## A15 Mo3Si (space group Pm-3n), r2SCAN structure
PBEsol results
ρλ at constant λ: 9.69 ×10⁻¹⁶ Ω m²

## rock salt yttrium monotelluride, r2SCAN-relaxed structure
HSE06 results
remark: without dispersion, so weakly bound layers or chains may lie too far apart; the lattice has imaginary phonons at 295 K in one or more functionals
ρλ at constant λ: 12.1 ×10⁻¹⁶ Ω m²

## ZrNiAl-type LaPdSn, r2SCAN-relaxed structure
PBEsol results
ρ₀λ product along a (constant mean free path approximation): 69.1 ×10⁻¹⁶ Ω m²
ρλ along the c axis at constant λ: 25.1 ×10⁻¹⁶ Ω m²
product of bulk resistivity and electron mean free path ρ_0λ (constant λ, conductivity averaged over directions): 43.7 ×10⁻¹⁶ Ω m²

## palladium triphosphide (PdP3) (space group Im-3, cubic), r2SCAN-relaxed structure
HSE06 results
ρλ at constant λ: 25.8 ×10⁻¹⁶ Ω m²

## β-LiSn, r2SCAN-relaxed structure
LAK results
ρ₀λ product along a (constant mean free path approximation): 19.6 ×10⁻¹⁶ Ω m²
ρλ along the c axis at constant λ: 19.6 ×10⁻¹⁶ Ω m²
product of bulk resistivity and electron mean free path ρ_0λ (constant λ, conductivity averaged over directions): 19.6 ×10⁻¹⁶ Ω m²

## AlNi4Zr5 (space group P4/m, tetragonal), r2SCAN-relaxed structure
r2SCAN results
ρ₀λ product along a (constant mean free path approximation): 26.8 ×10⁻¹⁶ Ω m²
ρλ along the c axis at constant λ: 13.7 ×10⁻¹⁶ Ω m²
product of bulk resistivity and electron mean free path ρ_0λ (constant λ, conductivity averaged over directions): 20.3 ×10⁻¹⁶ Ω m²

## L21 AlNi2Zr, r2SCAN-relaxed structure
PBEsol results
remark: the lattice has imaginary phonons at 295 K in one or more functionals
ρλ at constant λ: 9.42 ×10⁻¹⁶ Ω m²

## A15 Mo3Al (space group Pm-3n)
PBEsol results
remark: not checked against measurements
ρλ at constant λ: 14.6 ×10⁻¹⁶ Ω m²

## bcc tantalum metal, r2SCAN-relaxed structure
PBEsol results
ρλ at constant λ: 4.21 ×10⁻¹⁶ Ω m²

## Au3Hf (space group Pmmn, orthorhombic), structure optimized with r2SCAN, axes chosen so that b > c > a
LAK results
ρ₀λ product along a (constant mean free path approximation): 16.0 ×10⁻¹⁶ Ω m²
resistivity–mean free path product for transport along b, constant-λ approximation: 9.50 ×10⁻¹⁶ Ω m²
ρλ along the c axis at constant λ: 21.9 ×10⁻¹⁶ Ω m²
product of bulk resistivity and electron mean free path ρ_0λ (constant λ, conductivity averaged over directions): 14.1 ×10⁻¹⁶ Ω m²

## LiIr3 (space group Imm2), r2SCAN structure, axes a < c < b
HSE06 results
ρ₀λ product along a (constant mean free path approximation): 5.58 ×10⁻¹⁶ Ω m²
resistivity–mean free path product for transport along b, constant-λ approximation: 11.4 ×10⁻¹⁶ Ω m²
ρλ along the c axis at constant λ: 8.95 ×10⁻¹⁶ Ω m²
product of bulk resistivity and electron mean free path ρ_0λ (constant λ, conductivity averaged over directions): 7.93 ×10⁻¹⁶ Ω m²

## As2Pd2Sr (space group I4/mmm, tetragonal), r2SCAN-relaxed structure
r2SCAN results
ρ₀λ product along a (constant mean free path approximation): 17.7 ×10⁻¹⁶ Ω m²
ρλ along the c axis at constant λ: 11.1 ×10⁻¹⁶ Ω m²
product of bulk resistivity and electron mean free path ρ_0λ (constant λ, conductivity averaged over directions): 14.8 ×10⁻¹⁶ Ω m²